Simulation summary

r2SCAN predicts that a Si atom occupying a P lattice site (Si(P)) in zinc-blende InP (F-43m, #216) (M_tot = 1 μ_B at q = 0, M_tot = 0 μ_B at q = -1) (remark: depends on the cell's size) has a generalized coordinate change ΔQ, charge states 0/-1 of 1.08 amu^½ Å and a peak atomic displacement for the 0/-1 charge-state pair of 0.04 Å.

r²SCAN+rVV10 gives HfO2 in the polar orthorhombic phase (space group Pca2_1, No. 29) with uncompensated V_O on 3.12% of O sites ((001) film at 0% biaxial strain, Hf32O62 cell, uniform polarization reversal with oxygen crossing the cation planes, through Pbcm) (remark: not checked against measurements) a barrier height for polarization switching of 148.1 meV per formula unit, an energy offset of the reversed-polarization state from the starting state, without dopant migration of 0.0 meV per formula unit and a spontaneous polarization P_s (half the switched charge along c) of 66.9 μC/cm².